Ge$_{7}$Pb$_{2}$Sn$_{3}$ (Cm) by r2SCAN => mean distance from the Pb site to its 4 nearest neighbours 2.736 Å
Ge$_{3}$Pb$_{5}$Sn$_{8}$ (Pm) by r2SCAN => mean distance from the Pb site to its 4 nearest neighbours 2.860 Å